1. YGaI2Cl2 (P-1, triclinic), under biaxial strain of +1% in the (001) plane: HSE06 hybrid DFT theoretical electronic band gap 2.54 eV
2. Sn2GeCdSe4 (Pm, monoclinic), lattice fixed to that of Sn2GeZnSe4: r2SCAN0 theoretical electronic band gap 0.62 eV
3. CN (Pnnm, orthorhombic), P = 8 GPa: HSE06 hybrid DFT (remark: doubtful: the k-points may have missed a band edge, or a crossing of bands) theoretical electronic band gap 5.47 eV
4. Hf6NiGa2 (P-62m), -0.5% uniaxial strain along [0001]: SOGGA theoretical electronic band gap 0.00 eV